Computed values

Formula; Space group; Case; measured; Functional; Remark; CBM effective mass [mₑ]
Ba₂Cu₃AgO₄; C2/m; -; -; PBEsol+D3(BJ); -; 0.37
silver tetrachloroaurate; C2/c; 2D form, 2 ML; -; rVV10; -; 1.87
GeSSe; Pccm; -; -; rVV10; -; 0.50
Te3SeO8; C2; -; -; r2SCAN meta-GGA; -; 1.06
Fr4RbBr5; Immm; -; -; optPBE-vdW; -; 0.35
Ti₃Ni₄Bi₄; I4̄2m; -; -; r2SCAN meta-GGA; -; 1.34
Ba2CaF6; Immm; -; -; r2SCAN meta-GGA; -; 0.53
ordered Sr₀.₅Ca₀.₅BiO₃; R3; -; -; DFT-LDA; -; 0.44
HgAlSCl; P3m1; -; -; r2SCAN meta-GGA; doubtful: it relaxed to a cell whose proportions differ from the given one's by over 8%; 0.37
Pb₄O₂SBr₂; C2/m; -; -; vdW-DF-cx; -; 0.26
NaAgGa₂Se₄; I4̄; -; -; GGA-PBEsol; -; 0.12
B4P2AsSb; Cm; -; -; BEEF-vdW; doubtful; 0.31
Hf2ZrN4; Cmcm; -; -; mTASK; -; 0.40
Nb2O5; Pbam; -; Nb2O5 (α): electron mass 4 m_e (oxygen-deficient, n-type, Seebeck effect); BLYP; doubtful; 1.01
CaCdNb₄O₁₂; C2/m; -; -; r2SCAN meta-GGA; -; 1.40
LAO; Imma; -; -; GGA-PBEsol; -; 0.63
KSrRhH₆; F4̄3m; -; -; r²SCAN+D3(BJ)-ATM; -; 0.59
HfS2; R-3m; sheet, 4 layers; -; rVV10; -; 0.44
CaBiTe₂Br; C2/m; -; -; r2SCAN meta-GGA; -; 0.27
Ca₂CdI₆; P3̄1m; -; -; r²SCAN+rVV10; doubtful; 0.44
Sc₃CuAg₂Se₆; P3̄1m; -; -; r2SCAN meta-GGA; -; 0.53
K₄H₃F; I4/mmm; -; -; r2SCAN meta-GGA; -; 0.81
ordered Zn₀.₂₅Cd₀.₂₅Hg₀.₅Te; Cm; -; -; GGA-PBEsol; doubtful: the gap is so narrow that the bands may be inverted; 0.03
VMnAl2; F-43m; -; -; r2SCAN meta-GGA; doubtful; 0.54